Simulation summary

* MgIn4SnS8 in R3m, temp. 300 K: r2SCAN frequency below which phonons contribute 50% of κ_L in 100 nm grains 37 cm-1, frequency below which phonons contribute 90% of κ_L in 100 nm grains 98 cm-1
* CaMgNiH4 in P213: r2SCAN (remark: signs depend on the cell's orientation) lattice contribution to the linear electro-optic coefficient r41 -4.45 pm/V
* MgZnSi2P4 in I-4: r2SCAN vibrational Helmholtz free energy at 50 K 54 meV/atom, vibrational Helmholtz free energy at 100 K 52 meV/atom, vibrational Helmholtz free energy at 200 K 42 meV/atom, vibrational Helmholtz free energy at 298 K 23 meV/atom, vibrational Helmholtz free energy at 600 K -74 meV/atom, vibrational Helmholtz free energy at 1000 K -260 meV/atom
* Ag3PSe4 in Pmn21: r2SCAN (remark: signs depend on the cell's orientation) piezoelectric strain constant d15 1.2 pC/N, piezoelectric strain constant d24 12.2 pC/N, piezoelectric strain constant d31 -1.0 pC/N, piezoelectric strain constant d32 7.9 pC/N, piezoelectric strain constant d33 -10.4 pC/N
* Y6Al2SiS14 in P3: r2SCAN Y RMS displacement per axis at 298 K 0.092 angstrom, Al RMS displacement per axis at 298 K 0.089 angstrom, Si RMS displacement per axis at 298 K 0.081 angstrom, S RMS displacement per axis at 298 K 0.090 angstrom
* rhombohedral chromium triiodide, temp. 600 K: r2SCAN+U+rVV10 median mean free path of heat-carrying phonons 12 nm, thermal-conductivity-weighted median phonon group velocity 1.4 km/s, median lifetime of heat-carrying phonons 7.4 ps
* alpha-boron suboxide, temp. 300 K: r2SCAN third-order force as a percentage of the second-order force for classical thermal displacements 11, 100 × τ_4ph⁻¹/τ_total⁻¹ for heat-carrying modes 1, percent of lattice heat conduction due to interband phonon tunneling 0.00
* lithium iodide in P63mc: r2SCAN+rVV10 Li RMS displacement per axis at 298 K 0.214 angstrom, I RMS displacement per axis at 298 K 0.191 angstrom
* LaCrOS2 in Pnma: r2SCAN mass-specific isochoric heat capacity at 298 K 0.400 kJ/(kg K)
* SrCaIn4O8 in R3m, at 300 K: r2SCAN third-order force as a percentage of the second-order force for classical thermal displacements 19, 100 × τ_4ph⁻¹/τ_total⁻¹ for heat-carrying modes 5, percent of lattice heat conduction due to interband phonon tunneling 5
* Mn2AlCr3Se8 in R-3m: r2SCAN and HSE06 ε_∞ 8.25, ionic contribution to the dielectric constant 2.74, n 2.87, optical anisotropy Δn 0.067, optical reflectivity at photon energies below E_g 0.234, electronic dipole polarizability 51.2 Å³ per formula unit
* luzonite Ga3AlAs4 in P-43m, hole carriers: HSE06 with spin–orbit coupling thermopower at 300 K for a doping level of 1e+18 cm⁻³ 449 uV/K, thermopower at 300 K for a doping level of 1e+19 cm⁻³ 257 uV/K, thermopower at 300 K for a doping level of 1e+20 cm⁻³ 105 uV/K, thermopower at 300 K for a doping level of 1e+21 cm⁻³ 39 uV/K